When TaWS3Se (P3m1) is calculated with r²SCAN+rVV10, the density of states within about 0.4 eV of the Fermi level is 0.341 states/eV per atom.
When a neutral molybdenum monovacancy (site 1 of 2) in Mo2NbSe8W (Pmm2, No. 25) (24 atoms/cell) is calculated with vdW-DF, the density of states within about 0.4 eV of the Fermi level is 0.603 states/eV per atom.
When tungsten at the niobium position (next to 4 C and 1 N) in CCr2NNb2 (P4mm, No. 99) (site fraction 1/8) is calculated with DFT (PBEsol), the density of states within about 0.4 eV of the Fermi level is 0.442 states/eV per atom.
When Pt substituting for Ni in ThNi2 (Fd-3m) (1 in 16) is calculated with DFT (PBEsol), the density of states within about 0.4 eV of the Fermi level is 0.986 states/eV per atom.